At the a learned potential (on structures that it relaxed and DFT didn't) level, Ca2Hf7O16 [R-3] (ion: O, by: vacancy, directions: 3) shows a 3D percolation barrier for oxygen vacancy hopping, computed with a machine-learning force field (MLFF) of 2.12 eV.

According to a learned potential (on structures that it relaxed and DFT didn't), Ga2Al4O9 [P-3c1] (ion: O, by: vacancy, directions: 3) has a 3D percolation barrier for oxygen vacancy hopping, computed with a machine-learning force field (MLFF) of 1.83 eV.